Calculated properties

ScGa2AlN4 [P-42m, No. 111] (-0.8% biaxial strain in the (100) plane) was studied in HSE06, where its computed band gap equals 3.85 eV.
Ba2Co2RhAuB4 [C222, No. 21] was studied in PBEsol, where its bulk modulus equals 98 GPa.
InAl3P2Sb2 [Cm] (+0.75% shear strain between [010] and [001]) was studied in r2SCAN (remark: without LO-TO splitting), where its highest zone-center phonon frequency equals 390 cm⁻¹.
Sr2LuAsO6 [Fm-3m, No. 225] was studied in mBEEF, where its computed band gap equals 4.25 eV.